1. single Sr atom on freestanding pristine monolayer 1T-SnS2, relaxed adsorption geometry: r²SCAN+rVV10 Sr Bader charge 1.55 e, Hirshfeld-partitioned spin magnetization on Sr 0.00 Bohr magnetons, net magnetic moment (spin) 0 Bohr magnetons, shortest Sr-S distance 2.80 Å, shortest Sr-Sn distance 3.22 Å
2. one excess Sr atom in hydrogenated a-SiCN at 39 at.% H, charge state 0, averaged over cells: r2SCAN meta-GGA (remark: the glass is a bond-switching model) Sr Bader charge, initial configuration of migration 1.58 e, net spin moment at the initial site of the migration path 0 Bohr magnetons, Sr nearest-neighbor distance before migration 2.45 Å, lattice strain energy of the amorphous network before the migration jump 4.66 eV
3. one Sr atom on free-standing monolayer h-BN with a single B vacancy whose 3 rim atoms are replaced by O, where it lands: r²SCAN+rVV10 Sr Bader charge 0.34 e, Hirshfeld-partitioned spin magnetization on Sr 0.00 Bohr magnetons, net magnetic moment (spin) 0 Bohr magnetons, shortest Sr-O distance 2.70 Å
4. an extra Sr atom in amorphous SiO2, charge +2, mean over cells: r2SCAN meta-GGA (remark: a learned potential made the glass) Sr Bader charge, initial configuration of migration 1.75 e, net spin moment at the initial site of the migration path 0 Bohr magnetons, Sr nearest-neighbor distance before migration 2.59 Å, lattice strain energy of the amorphous network before the migration jump 1.27 eV
5. tetragonal SrTiO3 in I4/mcm, vacancy of Ti, charge -4, atom: Sr with 12 O at 2.57 to 2.98 Å, 3.2 Å from the defect: r2SCAN meta-GGA net Bader charge on Sr in the ground state 1.62 e, Bader charge difference Δq of Sr (defective minus pristine crystal) -0.01 e
6. Sr interstitial in a-InGaZnO4, net charge +2, mean of per-cell minimum-energy sites: r2SCAN meta-GGA (remark: a learned potential made the glass) Sr Bader charge 1.63 e, net magnetic moment (spin) 0 Bohr magnetons
7. isolated Sr atom on substrate-free 1H-MoS2 single layer with a same-side S vacancy pair on nearest-neighbour sites of the upper face, relaxed adsorption configuration, approached from below: r²SCAN+rVV10 Sr Bader charge 1.56 e, Hirshfeld-partitioned spin magnetization on Sr 0.00 Bohr magnetons, net magnetic moment (spin) 0 Bohr magnetons, shortest Sr-S distance 2.72 Å
8. Sr adatom on a free-standing 1H-WS2 monolayer containing a single top-layer S vacancy, relaxed adsorption configuration, approached from below: r²SCAN+rVV10 Sr Bader charge 1.57 e, Hirshfeld-partitioned spin magnetization on Sr 0.00 Bohr magnetons, net magnetic moment (spin) 0 Bohr magnetons, shortest Sr-S distance 2.72 Å
9. Sr adatom on a free-standing 1H-TaS2 monolayer containing a single top-layer S vacancy, relaxed adsorption configuration, approached from below: rev-vdW-DF2 Sr Bader charge 1.54 e, Hirshfeld-partitioned spin magnetization on Sr 0.00 Bohr magnetons, net magnetic moment (spin) 0 Bohr magnetons, shortest Sr-S distance 2.83 Å, shortest Sr-Ta distance 3.59 Å
10. one Sr atom on free-standing graphene with a divacancy, where it lands: r²SCAN+rVV10 Sr Bader charge 1.53 e, Hirshfeld-partitioned spin magnetization on Sr 0.00 Bohr magnetons, net magnetic moment (spin) 0 Bohr magnetons, shortest Sr-C distance 2.62 Å
11. single Sr atom on freestanding pristine monolayer 1H-MoTe2, relaxed adsorption geometry: r²SCAN+rVV10 Sr Bader charge 1.15 e, Hirshfeld-partitioned spin magnetization on Sr 0.48 Bohr magnetons, net magnetic moment (spin) 2 Bohr magnetons, shortest Sr-Te distance 3.18 Å
12. interstitial Sr atom in amorphous hydrogenated silicon nitride, a-SiN:H, containing 20 at.% H, net charge +2, mean of per-cell minimum-energy sites: r2SCAN meta-GGA (remark: the glass is a bond-switching model; the guest binds to a flaw of the glass in some cells) Sr Bader charge 1.62 e, net magnetic moment (spin) 0 Bohr magnetons